DFT results

trigonal VMo₃Ga₂C₂ (space group P3m1, No. 156) was studied in r²SCAN, where its L* value equals 73, its a* value equals -1, its CIE b* equals -1 and its chroma C* equals 1.
Within HSE06, monoclinic CsSe₂IO₈ (space group C2/m, No. 12) is found to have a calculated energy gap of 3.55 eV.